First-principles data

Ti2NbCN2(010) slab (space group #44), 4.3 Å slab by DFT (PBEsol) → surface formation energy 1.7 J/m^2
TiPtSi2(100) slab (space group #31), 8.1 Å slab by optB88-vdW (remark: doubtful: it includes the strain energy of another functional's geometry) → surface formation energy 1.2 J/m^2
WGeSi(100) slab (space group #107), 8.2 Å slab by WC (remark: doubtful: it includes the strain energy of another functional's geometry) → surface formation energy 2.5 J/m^2
Hg2SSe (space group P3m1), (11-20) surface, 4.3 Å film by RPBE (remark: doubtful: it includes the strain energy of another functional's geometry) → surface formation energy 0.0 J/m^2
cuprite (Cu2O), (111) surface, 12.2 Å slab by DFT (PBEsol) → surface formation energy 0.9 J/m^2
Ga3PAsSb(010) slab (space group #8), 6.2 Å slab by PET-MAD-S 1.6 (machine-learned potential) → surface formation energy 0.7 J/m^2
In3GaAlAs5(11-20) slab (space group #160), 4.2 Å slab by MACE-MPA-0 (machine-learned potential) → surface formation energy 0.4 J/m^2
CoNiSi2(100) slab (space group #4), 4.5 Å slab by DFT (PBE) → surface formation energy 1.3 J/m^2